Computed values

[vdW-DF-C09] orthorhombic ordered In₀.₅Al₀.₅P₀.₅Sb₀.₅ (Pmm2), neutral vacancy on the indium sublattice (site 1 of 3), 24-atom simulation cell, with respect to the elemental phases: formation energy = 1.07 eV
[optB88-vdW] hexagonal ordered Si₀.₅Ge₀.₅ (P-6m2), neutral vacancy on the germanium sublattice (site 1 of 3), supercell of 36 atoms, under germanium-rich conditions (remark: doubtful: it includes the strain energy of another functional's geometry): formation energy = 2.80 eV
[HSE06] monoclinic RhLa₆P₂S₃ (C2/m), neutral vacancy on the lanthanum sublattice (next to 2 P, 1 Rh and 3 S), 36-atom simulation cell, with respect to the elemental phases (remark: doubtful: it includes the strain energy of another functional's geometry): formation energy = 3.77 eV
[r2SCAN+SOC] monoclinic ordered Hf₀.₂₅Ti₀.₇₅MoC₂ (P2/m), neutral vacancy on the carbon sublattice (site 1 of 3), 32-atom simulation cell, with respect to the elemental phases (remark: doubtful: it includes the strain energy of another functional's geometry): formation energy = -0.16 eV
[optB88-vdW] cubic Sr₄LiB₃N₆ (Im-3m), neutral vacancy on the boron sublattice, 28-atom simulation cell, with respect to the elemental phases (remark: doubtful: it includes the strain energy of another functional's geometry): formation energy = 4.98 eV
[PBEsol] cubic Cu₃AsS₄ (P-43m), neutral potassium interstitial defect, 32-atom simulation cell, with respect to the elemental phases: formation energy = 1.15 eV
[LDA] monoclinic Y₅S₇ (C2/m), neutral vacancy on the sulfur sublattice (site 4 of 4), supercell of 36 atoms, under sulfur-rich conditions (remark: doubtful: it includes the strain energy of another functional's geometry): formation energy = 4.92 eV
[PBEsol] LaCrP2O8 (P-3), neutral O vacancy (3-fold site), 36-atom cell, from the pure elements: formation energy = 4.24 eV
[r2SCAN+rVV10] hexagonal Ni₆LaSi₄ (P-6m2), neutral hydrogen interstitial defect, 33-atom simulation cell, with respect to the elemental phases: formation energy = 0.53 eV
[PET-OMat-S+D3(BJ) (machine-learned potential)] rhombohedral ordered Ga₀.₈₇₅Al₀.₁₂₅As₀.₈₇₅Sb₀.₁₂₅ (R3m), neutral aluminum-on-arsenic antisite (site 3 of 7), 48-atom simulation cell, with respect to the elemental phases: formation energy = 3.21 eV
[SevenNet-l3i5 (machine-learned potential)] Cu7Zn2 (P-62m), neutral Cu vacancy (11-fold site), 27-atom cell, Zn-rich: formation energy = 0.88 eV
[WC] tetragonal ordered GaP₀.₂₅As₀.₅Sb₀.₂₅ (P-4m2), neutral vacancy on the antimony sublattice, 32-atom simulation cell, with respect to the elemental phases (remark: doubtful: it includes the strain energy of another functional's geometry): formation energy = 2.47 eV
[HSE06] cubic GaY₃N (Pm-3m), neutral vacancy on the gallium sublattice, 40-atom simulation cell, with respect to the elemental phases (remark: doubtful: it includes the strain energy of another functional's geometry): formation energy = 4.56 eV
[HSE06] tetragonal Zn₃PtLa₄ (P4/mmm), neutral lanthanum-on-zinc antisite (14-fold site), 32-atom simulation cell, with respect to the elemental phases (remark: doubtful: it includes the strain energy of another functional's geometry): formation energy = 1.50 eV
[SevenNet-l3i5 (machine-learned potential)] Zr6PtGe2 (P31m), neutral Pt-on-Zr antisite (4-fold site), 27-atom cell, from the pure elements: formation energy = -0.37 eV
[HSE06] monoclinic ordered In₀.₅Ga₀.₅As₀.₅Sb₀.₅ (Cm), neutral indium-on-antimony antisite (next to 2 Ga and 2 In), 36-atom simulation cell, with respect to the elemental phases: formation energy = 1.64 eV
[r2SCAN+SOC] SnSiGe2 (Amm2), neutral Ge-on-Sn antisite (next to 4 Ge), 32-atom cell, from the pure elements (remark: doubtful: it includes the strain energy of another functional's geometry): formation energy = -0.02 eV
[HSE06] cubic Pa₃P₄ (I-43d), neutral vacancy on the protactinium sublattice, supercell of 28 atoms, under protactinium-rich conditions (remark: doubtful: it includes the strain energy of another functional's geometry): formation energy = 4.00 eV
[PBEsol] tetragonal Al₇AuLa₂ (P4mm), neutral vacancy on the gold sublattice, 40-atom simulation cell, with respect to the elemental phases: formation energy = 2.23 eV
[SevenNet-l3i5 (machine-learned potential)] Nb₃Se₂, neutral vacancy on the niobium sublattice (10-fold site) in a sheet, supercell of 45 atoms, under niobium-rich conditions: formation energy = 2.37 eV
[mBEEF] monoclinic ordered CdSe₀.₅Te₀.₅ (Cm), neutral cadmium self-interstitial, 32-atom simulation cell, with respect to the elemental phases (remark: doubtful: it includes the strain energy of another functional's geometry): formation energy = 2.01 eV
[optB88-vdW] orthorhombic NbZrCN (Pmm2), neutral vacancy on the zirconium sublattice (next to 4 C and 2 N), 32-atom simulation cell, with respect to the elemental phases (remark: doubtful: it includes the strain energy of another functional's geometry): formation energy = 5.16 eV
[r²SCAN] tetragonal Ga₄Ni₃IrY₂ (P-4m2), neutral gallium-on-yttrium antisite, 30-atom simulation cell, with respect to the elemental phases (remark: doubtful: it includes the strain energy of another functional's geometry): formation energy = 3.12 eV
[r²SCAN] tetragonal InSc₄Y₃N₈ (P-4m2), neutral vacancy on the nitrogen sublattice (site 4 of 4), 32-atom simulation cell, with respect to the elemental phases: formation energy = 3.13 eV
[rev-vdW-DF2] HfPtTe4 (P-3m1), neutral Pt vacancy, 24-atom cell, from the pure elements (remark: doubtful: it includes the strain energy of another functional's geometry): formation energy = 2.54 eV
[HSE06] monoclinic AlAu₆Y (C2/m), neutral gold-on-yttrium antisite, 32-atom simulation cell, with respect to the elemental phases (remark: doubtful: it includes the strain energy of another functional's geometry): formation energy = 2.91 eV
[r²SCAN] silicon sesquitelluride (Si₂Te₃), neutral silicon-on-tellurium antisite in a sheet, supercell of 30 atoms, under silicon-rich conditions: formation energy = 1.64 eV
[SevenNet-0 (machine-learned potential)] KZrF5 (Immm), neutral O interstitial, 28-atom cell, from the pure elements: formation energy = 2.18 eV
[PET-MAD-S 1.6 (machine-learned potential)] cubic InAgCa₂ (Fm-3m), neutral silver-on-indium antisite, 32-atom simulation cell, with respect to the elemental phases: formation energy = 0.54 eV
[r²SCAN] LaTa6Sn6 (P6/mmm), neutral Sn vacancy (site 1 of 3), 26-atom cell, from the pure elements: formation energy = 4.04 eV
[r²SCAN] cubic GaCr₂Se₄ (Fd-3m), neutral gallium-on-selenium antisite, 28-atom simulation cell, with respect to the elemental phases: formation energy = 2.27 eV
[PBEsol] hexagonal Al₂Pd₃Y (P6₃/mmc), neutral vacancy on the palladium sublattice (4-fold site), 36-atom simulation cell, with respect to the elemental phases: formation energy = 2.20 eV